Compound  Symmetry  System  Theory  Remark  Result
MgCd2SeTe2  P3m1, #156  Sb_Te center (site 4 of 4), site fraction 1/12  DFT-LDA  doubtful  net spin magnetization integrated over the cell 0.002 Bohr magnetons; highest spin moment of any atom 0.000 Bohr magnetons
Cs2CdGeS4  I-4  -  SCAN+rVV10  doubtful: it includes the strain energy of another functional's geometry  heat of formation -1.04 eV per atom
TeSe(001) slab  P212121, #19  11.0 Å thin film  TASK  doubtful  density of states N(E) averaged over approximately EF ± 0.2 eV 0.233 states/eV per atom
PdSn(10-10) slab  P63/mmc, #194  7.1 Å thin film  N12  -  E_vac − EF 3.88 eV
NaCdSbS3  C2/c  (110) surface, 8.5 Å film  DFT (PBEsol)  -  ionization potential (IP) 4.83 eV
Pb3Zn2S2Te3  Cm  -  HSE06 hybrid DFT  -  a 17.42 Å; cell parameter along the b axis 4.127 Å; c 11.17 Å; ρ_calc 6.244 g/cc; nearest-neighbor distance averaged over all atoms 2.643 Å; angle between the a and c axes of the conventional cell 127.4 deg
Ga2Al2PSb3  Cm, #8  -  DFT (PBEsol)  -  polycrystalline P-wave velocity 4.735 km s⁻¹; polycrystalline transverse sound velocity 2.686 km s⁻¹; elastic Debye temperature θD 298.2 K
Ta3Nb13  Amm2, #38  neutral Nb_Ta center (next to 6 Nb and 2 Ta), 32-atom simulation cell  r2SCAN meta-GGA  -  density of states N(E) averaged over approximately EF ± 0.4 eV 1.355 states/eV per atom
Ti4C2SbP  P-6m2  Sn substituting for Sb, 1 in 4  vdW-DF3-opt1  doubtful: it includes the strain energy of another functional's geometry  substitution energy -0.28 eV
Sc3AuGa2  P4/mmm  -  PET-OMat-S (machine-learned potential)  -  heat of formation -0.66 eV per atom
BaAgZn2(11-20) slab  R3m, #160  4.5 Å thin film  HISS  -  E_vac − EF 2.79 eV
WMo3Se6Te2  Pmm2  Sb substituting for Te, 1 in 4  rev-vdW-DF2  doubtful: the cell isn't fully relaxed  net spin magnetization integrated over the cell 0.750 Bohr magnetons; highest spin moment of any atom 0.108 Bohr magnetons